* ZrPt2Au (space group I4/mmm): r2SCAN meta-GGA elastic stiffness C11 284 GPa, elastic stiffness C12 178 GPa, elastic stiffness C13 168 GPa, elastic stiffness C33 320 GPa, elastic stiffness C44 103 GPa, elastic stiffness C66 116 GPa
* ScZr2InN (space group P4/mmm): r2SCAN meta-GGA elastic stiffness C11 190 GPa, elastic stiffness C12 156 GPa, elastic stiffness C13 78.8 GPa, elastic stiffness C33 221 GPa, elastic stiffness C44 81.3 GPa, elastic stiffness C66 10.0 GPa
* Sr3Pd4Ge4 (space group Immm): r2SCAN meta-GGA elastic stiffness C11 135 GPa, elastic stiffness C12 39.0 GPa, elastic stiffness C13 74.7 GPa, elastic stiffness C22 102 GPa, elastic stiffness C23 56.8 GPa, elastic stiffness C33 141 GPa
* ordered Ga0.5Al0.5 (space group P-1): r2SCAN meta-GGA elastic stiffness C44 14.8 GPa, elastic stiffness C55 13.6 GPa, elastic stiffness C66 15.1 GPa, elastic stiffness C14 2.1 GPa, elastic stiffness C15 -0.3 GPa, elastic stiffness C16 -0.2 GPa
* ZnCr2F12 (space group P-1): r2SCAN+U+rVV10 elastic stiffness C45 -3.2 GPa, elastic stiffness C46 -0.8 GPa, elastic stiffness C56 4.7 GPa
* CaZn2Ti2O7 (space group Imm2): r2SCAN meta-GGA elastic stiffness C11 174 GPa, elastic stiffness C12 106 GPa, elastic stiffness C13 78.7 GPa, elastic stiffness C22 179 GPa, elastic stiffness C23 92.3 GPa, elastic stiffness C33 145 GPa
* C10H7F3O3 (space group P-1): r2SCAN+rVV10 elastic stiffness C11 20.2 GPa, elastic stiffness C12 8.6 GPa, elastic stiffness C13 11.9 GPa, elastic stiffness C22 16.9 GPa, elastic stiffness C23 14.0 GPa, elastic stiffness C33 21.7 GPa
* BaMn4O8 (space group I4/m): r2SCAN+U elastic stiffness C16 -30.9 GPa
* ordered Hf0.875Ti0.125O2 (space group P1): r2SCAN meta-GGA elastic stiffness C11 351 GPa, elastic stiffness C12 157 GPa, elastic stiffness C13 86.9 GPa, elastic stiffness C22 317 GPa, elastic stiffness C23 56.6 GPa, elastic stiffness C33 269 GPa
* KSmHP3O10 (space group P-1): r2SCAN meta-GGA elastic stiffness C45 5.9 GPa, elastic stiffness C46 5.7 GPa, elastic stiffness C56 5.6 GPa
* Mn3GeC (space group Cmcm): r2SCAN meta-GGA elastic stiffness C44 84.2 GPa, elastic stiffness C55 95.0 GPa, elastic stiffness C66 107 GPa
* dhcp aluminum: r2SCAN meta-GGA elastic stiffness C11 153 GPa, elastic stiffness C12 65.9 GPa, elastic stiffness C13 58.0 GPa, elastic stiffness C33 154 GPa, elastic stiffness C44 38.7 GPa
* ZnGa4Al7 (space group P-3m1): r2SCAN meta-GGA elastic stiffness C11 111 GPa, elastic stiffness C12 67.6 GPa, elastic stiffness C13 63.1 GPa, elastic stiffness C33 108 GPa, elastic stiffness C44 15.1 GPa, elastic stiffness C14 1.1 GPa
* Sr5NbN4F2 (space group Amm2): r2SCAN meta-GGA elastic stiffness C11 116 GPa, elastic stiffness C12 49.6 GPa, elastic stiffness C13 36.5 GPa, elastic stiffness C22 97.0 GPa, elastic stiffness C23 38.0 GPa, elastic stiffness C33 144 GPa
* Zr8Fe2Zn (space group C2/m): r2SCAN meta-GGA elastic stiffness C11 137 GPa, elastic stiffness C12 77.4 GPa, elastic stiffness C13 60.9 GPa, elastic stiffness C22 125 GPa, elastic stiffness C23 69.7 GPa, elastic stiffness C33 150 GPa
* SrAg2TeSe (space group P3m1): r2SCAN+rVV10 elastic stiffness C11 77.5 GPa, elastic stiffness C12 39.1 GPa, elastic stiffness C13 36.4 GPa, elastic stiffness C33 75.7 GPa, elastic stiffness C44 5.0 GPa, elastic stiffness C14 0.4 GPa
* ZnInGaTeS3 (space group P1): r2SCAN+rVV10 elastic stiffness C44 35.7 GPa, elastic stiffness C55 34.5 GPa, elastic stiffness C66 31.1 GPa, elastic stiffness C14 -0.1 GPa, elastic stiffness C15 -7.0 GPa, elastic stiffness C16 2.3 GPa
* mercury(II) hydroxide nitrate (Hg(NO3)(OH)) (space group P21/c): r2SCAN+rVV10 (remark: elastically unstable) elastic stiffness C11 75.7 GPa, elastic stiffness C12 31.4 GPa, elastic stiffness C13 31.9 GPa, elastic stiffness C22 71.1 GPa, elastic stiffness C23 30.4 GPa, elastic stiffness C33 50.6 GPa
* Nb2PdSe2S4 (space group C2/m): r2SCAN+rVV10 elastic stiffness C44 21.1 GPa, elastic stiffness C55 18.3 GPa, elastic stiffness C66 12.0 GPa, elastic stiffness C15 2.5 GPa, elastic stiffness C25 3.4 GPa, elastic stiffness C35 20.7 GPa
* BaRu2Ge2 (space group Fddd): r2SCAN meta-GGA elastic stiffness C44 45.6 GPa, elastic stiffness C55 52.2 GPa, elastic stiffness C66 37.2 GPa
* Ti5FeSb3 (space group P63/mcm): r2SCAN meta-GGA elastic stiffness C11 198 GPa, elastic stiffness C12 119 GPa, elastic stiffness C13 54.6 GPa, elastic stiffness C33 241 GPa, elastic stiffness C44 62.3 GPa
* Mg3Rh4B2 (space group P2/m): r2SCAN meta-GGA elastic stiffness C46 0.5 GPa
* Sc6Pt5Ge (space group P2/m): r2SCAN meta-GGA elastic stiffness C11 181 GPa, elastic stiffness C12 128 GPa, elastic stiffness C13 109 GPa, elastic stiffness C22 151 GPa, elastic stiffness C23 107 GPa, elastic stiffness C33 202 GPa
* monoclinic indium vanadate (space group C2/m): r2SCAN meta-GGA elastic stiffness C11 190 GPa, elastic stiffness C12 118 GPa, elastic stiffness C13 88.6 GPa, elastic stiffness C22 183 GPa, elastic stiffness C23 84.5 GPa, elastic stiffness C33 232 GPa